Simulation summary

Crystal; Case; Functional; Remark; Core-level Zn 2p3/2 binding-energy shift (relative to the substrate's own line) [eV]
hydroxylated wurtzite ZnO(0001), with 5.6 bridging OH per nm²; "surface Zn atom (bonded to 3 O, and to O of the adsorbate; 1.3 Å below the adsorbate-free surface's top heavy atom) beside the adsorbed product of the step O-ZnEt* + H2O2 → O-Zn(OEt)* + H2O (earlier: ZnEt2 binds at O-H and loses Et as C2H6), coverage 0.92 per nm²"; HSE06 ΔSCF on r2SCAN+rVV10 geometries; "its lab check passed, but had no case like this; the slab has an unscreened polarization field; the slab's own field lowers the top's lines by roughly 0.2 eV against the substrate's; the product may have lower forms"; 0.26